Calculated properties

According to LDA, the (0001) surface of corundum-type In2O3 (space group R-3c) (4.8 Å film) has an E_surf of 1.4 J/m².

At the PBE level, CsSrCl3 (space group Cmcm) shows an orientationally averaged electronic relative permittivity εr,∞ of 2.580 and a direction-averaged n(0) of 1.606.

According to r2SCAN, a Pd dopant on a Pt site in PtAsCu6 (space group Fm-3m) (substitution level 1/4) has a substitution energy E_sub of 0.3 eV.

According to PBE+D3(BJ), a sheet of 2H-WSSe (space group P63mc) (2 layers) has a me* of 0.60 mₑ.

According to PBE, Ge substituting for As (5-fold site) in LaIr2As2 (space group Cmme) (1 in 12) has a mean density of states in a window of roughly ±0.4 eV centred on EF of 0.532 states/eV per atom.

According to HSE06, Al6AsP2Sb3 (space group Pmm2) has a calculated VBM–CBM gap of 1.0 eV.

According to LDA, CoNiGeSi (space group P4mm) has an E_f of -0.4 eV per atom.

According to PBE, the neutral Pb vacancy in PbGe (space group F-43m) (32-atom host supercell, Pb-rich regime) has a formation enthalpy of 0.6 eV.